{"formula": "Si", "case": "B-Zn pair (B_Si–Zn_Si), charge 0, spin 1/2, about Cs symmetry, nucleus: Si with 4 Si at 2.35 to 2.36 Å, 3.79 Å from the atom with the most spin, mean of 2 alike", "xc": "r2SCAN on HSE06 geometries", "remark": "the ground state is unsure; probably depends on the cell's size; the isotropic part lacks core polarization", "isotropic ²⁹Si hyperfine coupling a [MHz]": -6.65, "axial ²⁹Si hyperfine coupling b (A∥ = a + 2b) [MHz]": -2.50}
{"formula": "beta-Si3N4", "sg": "P63/m", "case": "Si vacancy defect, charge -3, spin 1/2, about Cs symmetry, nucleus: Si with 4 N at 1.66 to 1.74 Å, 1.66 Å from the atom with the most spin", "xc": "r2SCAN on HSE06 geometries", "remark": "the isotropic part lacks core polarization", "isotropic ²⁹Si hyperfine coupling a [MHz]": 29.1, "axial ²⁹Si hyperfine coupling b (A∥ = a + 2b) [MHz]": -1.79}
{"formula": "4H-SiC", "case": "N-O pair (N_i–O_i), 4H polytype, charge +2, spin 1/2, about Cs symmetry, nucleus: Si with 4 C at 1.85 to 1.90 Å, 2.77 Å from the atom with the most spin, mean of 2 alike", "xc": "hybrid DFT (HSE06)", "remark": "the isotropic part lacks core polarization", "isotropic ²⁹Si hyperfine coupling a [MHz]": -52.3, "axial ²⁹Si hyperfine coupling b (A∥ = a + 2b) [MHz]": -8.09}